rev-vdW-DF2 gives the (001) surface of RuRh [C2/m] (16.5 Å film) a density of states within about 0.2 eV of the Fermi level of 1.281 states/eV per atom.
PBEsol gives Sb_Bi in MnBi [P6_3/mmc] (doped with 25% antimony) a net spin moment of the cell of 12.28 μB and a largest spin moment on one atom of 3.124 μB.
PBE gives an atomically thin sheet of ordered PtPdSe2Te0.5S1.5 a hole mass (harmonic mean over directions) of 1.089 m_e and an energy of mixing from PtPdSe2S2 and PtPdSe2Te2 as such sheets of 4.517 meV/atom.
r2SCAN predicts that ordered Ba0.5Sr0.5Hf0.5Ti0.5O3 [F-43m] has a lattice constant a of 8.095 Å.
PBE predicts that MgRh6As4 [P-6m2] has a density of states within about 0.4 eV of the Fermi level of 0.468 states/eV per atom.
SevenNet-0 (machine-learned potential) predicts that Cd_Ga in In2GaSb3 [Cm] (1/5 substitution) has a substitution energy of 0.0 eV.
PBE predicts that the (11-20) surface of TaGe2Sb [R3m] (5.5 Å film) has a work function of 4.4 eV.
PBE predicts that the (010) surface of CoPd2Ni3 [Amm2] (3.7 Å film) has a mean distance to the nearest neighbour of 2.389 Å, a distance between the film's outermost nuclei of 2.079 Å and a shortest distance between two atoms of 2.291 Å.
optB88-vdW predicts that Se_N (next to 2 Nb and 4 Ti) in Ti5NbC3N3 [Cm] (doped with 11.1% selenium) has a density of states within about 0.4 eV of the Fermi level of 0.359 states/eV per atom.
PBE predicts that TiTa(1 0 0) [Cmmm] (4.9 Å thick) (remark: doubtful: it includes the strain energy of another functional's geometry) has a surface energy of 2.0 J/m2.
PW91 predicts that Pd3Zn(0001) [P6_3/mmc] (6.8 Å thick) has a work function of 5.0 eV.
PBEsol predicts that YSc5N6(1 0 0) [C2/m] (4.9 Å thick) (remark: doubtful: it includes the strain energy of another functional's geometry) has a surface energy of 3.2 J/m2.
PBE gives PbGeSi4 [P3m1] a lattice constant a of 4.068 Å, a lattice constant c of 10.06 Å, a density of 4.515 g/cm³, a mean distance to the nearest neighbour of 2.418 Å and a shortest distance between two atoms of 2.350 Å.
vdW-DF-C09 predicts that an atomically thin sheet of Bi2Te3 [R-3m] (layer count 3) has an electron affinity of 4.4 eV. Experimentally, Bi2Te3 (R-3m) has an electron affinity of 5.2 eV.
PBEsol gives MoB [C2/c] a density of states within about 0.4 eV of the Fermi level of 0.432 states/eV per atom.
PBEsol gives Ag2Cr3Se4S2Te [P3] a volume of 18 Å³/atom.
LDA gives LiNiO2 [C2/m] a net magnetic moment of 0.2 μB/atom.
PBEsol predicts that Ag3Li2Cd [P-3m1] has a resistivity times mean free path, ρλ (in the basal plane) of 10.49 10⁻¹⁶ Ω m² and a resistivity times mean free path, ρλ (along c) of 10.32 10⁻¹⁶ Ω m².
PBE0@PBE gives RbO3Br(11-20) [R3m] (6.1 Å thick) a calculated smallest direct gap of 6.846 eV.
PBEsol predicts that V2CSi(11-20) [R-3m] (7.2 Å thick) has a work function of 4.0 eV.
r2SCAN predicts that CaLaAlO4(1 0 0) [I4mm] (3.7 Å thick) has a calculated smallest direct gap of 3.765 eV.
Stillinger-Weber (force field) gives ordered CdSe0.75Te0.25 [Cm] a volume of 29 Å³/atom.
PBEsol predicts that MgCdZnO3 [Cm] (remark: doubtful) has a hole mass (harmonic mean over directions) of 0.646 m_e.
PET-OMat-S (machine-learned potential) predicts that Nb substituting for Ta (8-fold site) in hexagonal Ta5Si3 [P63/mcm] (1 in 20) has a substitution energy of -0.1 eV.
PBEsol predicts that S_Cl in CsHClF [Ima2] (1/8 substitution) has a net spin moment of the cell of 1 μB.
LAK predicts that TeSe3 [Im-3m] (remark: doubtful) has an energy of mixing from Te and Se in the Pm-3m structure of -34.37 meV/atom.
r2SCAN gives Ti_Si^{×} in FeB-type TiSi [Pnma] (periodic cell with 32 atoms) a mean outward shift of the defect site's first shell of neighbours of 0.053 Å and a largest shift of a host atom of 0.207 Å.
PBEsol gives the (11-20) surface of NiPt [P-6m2] (9.4 Å film) a surface energy of 2.2 J/m2.
rev-vdW-DF2 predicts that an atomically thin sheet of NiO8Cl2 [R-3] (1 monolayer) has an electron affinity of 6.6 eV.
r²SCAN+rVV10 gives Se_P (site 1 of 2) in Mn2P [P-62m] (doped with 16.7% selenium) a density of states within about 0.4 eV of the Fermi level of 0.603 states/eV per atom, a spin polarisation near the Fermi level of -46.09 %, a net spin moment of the cell of 30.35 μB and a largest spin moment on one atom of 3.165 μB.
PBE gives a neutral Ni vacancy (site 2 of 2) in MgNiO2 [C2/m] (24-atom cell, from the pure elements) (remark: doubtful) a formation energy of 0.8 eV.
vdW-DF-cx predicts that Ta_Sn in TiSnO4 [I-4m2] (1/5 substitution) (remark: doubtful: it includes the strain energy of another functional's geometry) has a substitution energy of -4.3 eV.